Calculated properties

Fe5B2 (Cmmm) | SevenNet-0 (machine-learned potential) | lowest optical phonon at the zone centre (negative if imaginary): 128.0 cm⁻¹
C6H9N3S2 (P2_1, monoclinic), +1.5% biaxial strain in the (001) plane | rVV10 | computed smallest direct gap: 1.749 eV
InKCl3 (R3, rhombohedral) | WC | formation energy: -1.6 eV per atom
Ga2SSeTe (Cm, monoclinic) | DFT-PBEsol | lowest optical phonon at the zone centre (negative if imaginary): 45.14 cm⁻¹
UK2Br6 (Fm-3m, cubic) | hybrid DFT (HSE06) (remark: doubtful) | computed band gap: 0.0 eV
In3Al2As2Sb3 (R3m) | MACE-MPA-0 (machine-learned potential) | formation energy: -0.2 eV per atom
Zr5Zn2C3 (R-3m) | optB86b-vdW (remark: doubtful: it includes the strain energy of another functional's geometry) | formation energy: -0.7 eV per atom
Ir3Ru2NiBa3As6 (F222, orthorhombic), +2.4% biaxial strain in the (100) plane, other dimensions held | SOGGA | density of states within about 0.4 eV of the Fermi level: 0.614 states/eV per atom